{"formula": "a 3-atom Mg cluster on W(110), with half a layer of O in threefold hollows (2×1)", "case": "lowest form found, including any reaction with the surface", "xc": "r²SCAN+rVV10", "remark": "it reacts with the surface, and a lower structure may well be missing", "shortest Mg-Mg bond length in the cluster [Å]": 2.80, "shortest adsorbate–O(surface) distance [Å]": 1.90, "qB(cluster) [e]": 4.91, "μ_spin(cluster), Hirshfeld [μB]": 0.0, "E_adh, frozen free-cluster reference (positive = bound) [eV]": 6.78}
{"formula": "Mg5 adsorbed on single-layer 1T-PtSe2", "case": "lowest heaped or upright form", "xc": "r²SCAN+rVV10", "shortest Mg-Mg bond length in the cluster [Å]": 2.87, "shortest adsorbate–Se(surface) distance [Å]": 2.53, "μ_spin(cluster), Hirshfeld [μB]": 0.0, "E_adh, frozen free-cluster reference (positive = bound) [eV]": 4.48}